Computed values

Q: What does ωB97M-V//r2SCAN+rVV10 give for gaseous GaH2F (remark: only r2SCAN+rVV10 has a lab check's verdict)?
A: The dimerisation energy (per dimer, negative if bound) is -1.73 eV.

Task: estimate the rev-vdW-DF2//r2SCAN+rVV10 result for gaseous AlH2F (remark: only r2SCAN+rVV10 has a lab check's verdict).
Answer: dimerisation energy (per dimer, negative if bound) -1.78 eV

Task: estimate the r2SCAN+rVV10 result for gaseous InBr3.
Answer: dimerisation energy (per dimer, negative if bound) -1.27 eV